r²SCAN run on CuNi₄SrSi₃ in Cmcm finished: net magnetic moment μ = 0.0 μB per atom
r2SCAN+rVV10 run on SrV3NSe4 in C2/m (remark: the magnetic order is undecided) finished: net magnetic moment μ = 0.4 μB per atom
r²SCAN run on ReK₂Cl₂F₄ in C2/m finished: net magnetic moment μ = 0.0 μB per atom
r²SCAN run on NaNbO3 in R3c finished: net magnetic moment μ = 0.0 μB per atom
r2SCAN+rVV10 run on HfNiTe₄ in P2/c finished: net magnetic moment μ = 0.0 μB per atom
r²SCAN run on La₃BaAs₃S in P4₂/mcm finished: net magnetic moment μ = 0.0 μB per atom
r2SCAN+rVV10 run on SiP2N4S in P-1 finished: net magnetic moment μ = 0.0 μB per atom
r2SCAN+rVV10 run on Zr₄Rb₅F₂₁ in P2₁ finished: net magnetic moment μ = 0.0 μB per atom
r2SCAN+rVV10 run on Al₂O₅C in P2₁ finished: net magnetic moment μ = 0.0 μB per atom
r²SCAN run on BaSrZrO4 in P21/c finished: net magnetic moment μ = 0.0 μB per atom
r²SCAN run on HfScLaO₅ in Fdd2 finished: net magnetic moment μ = 0.0 μB per atom
r2SCAN+rVV10 run on Sn3SbAs in R3m finished: net magnetic moment μ = 0.0 μB per atom
r²SCAN run on VFe₂Si in Fm3̄m finished: net magnetic moment μ = 0.0 μB per atom
r²SCAN run on Ni₈Mn₇TaAs₈ in Pmm2 finished: net magnetic moment μ = 1.2 μB per atom
r²SCAN run on Rh₁₂CrMo₃ in P6̄m2 finished: net magnetic moment μ = 0.0 μB per atom
r2SCAN+U+rVV10 run on CoSbO₆P in P2/c finished: net magnetic moment μ = 0.0 μB per atom